Simulation summary

Calculations on the etch step (*N)2(*NH)SiH + HF(g) + HF(g) → (*N)2SiHF···*NH2 + HF(g) (HF adding across the Si-N back bond (to *NH), with a second HF as the proton's relay) on (0001) β-Si3N4 bearing 6.0 Si-H bonds and 6.0 NH groups per nm² (1.50 nm² supercell) with rev-vdW-DF2//r2SCAN+rVV10 (remark: r2SCAN+rVV10 missed its lab check on barriers) yield an activation barrier relative to the adsorbed reactants of 0.55 eV, a ΔE‡ measured from the separated reactants of -0.43 eV, a reverse barrier height measured from the adsorbed product state of 0.06 eV and an overall energy barrier (largest increase from any state to a subsequent one, including desorption) of 1.02 eV.

With r2SCAN+rVV10, we obtain for the etch step (*C)2(*CH)CH + HCl(g) → (*C)2(*CH)CCl + H2(g) (HCl replacing H) on diamond(100)-(2×1), with one H on each dimer atom (1.01 nm² cell) (remark: this method missed its lab check on barriers) an activation barrier relative to the adsorbed reactants of 3.21 eV, a ΔE‡ measured from the separated reactants of 3.06 eV, a reverse barrier height measured from the adsorbed product state of 2.53 eV and an overall energy barrier (largest increase from any state to a subsequent one, including desorption) of 3.21 eV.

Calculations on the reaction O-H* + O-SiMe2Cl* → (O)2SiMe2* + HCl (later ligand exchange; following O-H* + SiMe2Cl2 → O-SiMe2Cl* + HCl; the grafted Si is bonded to one O of the surface) on amorphous SiO2 with 4.1 OH per nm² (1.45 nm² cell) with HSE06-D3(BJ)//r2SCAN+rVV10 (remark: r2SCAN+rVV10 missed its lab check on barriers; one patch of a glass that a learned potential made) yield an activation energy E_a of 1.37 eV and an activation energy of the reverse reaction starting from the adsorbed products of 1.06 eV.

Calculations on the reaction O-H* + O-Sn(OH)3* → (O)2Sn(OH)2* + H2O (condensation; following O-H* + SnCl4 → O-SnCl3* + HCl and then O-SnCl3* + H2O → O-SnCl2(OH)* + HCl and then O-SnCl2(OH)* + H2O → O-SnCl(OH)2* + HCl and then O-SnCl(OH)2* + H2O → O-Sn(OH)3* + HCl; the grafted Sn is bonded to one O and two OH of the surface) on hydroxylated α-Al2O3(0001) with 15.3 bridging OH per nm² (1.37 nm² surface cell) with r2SCAN+rVV10 (remark: not checked against measurements; a higher saddle may lie on the way) yield an E_a of 0.60 eV, an E_a,rev (from adsorbed products) of 0.19 eV and an overall energy barrier including desorption (largest rise from any state to a subsequent one) of 1.56 eV.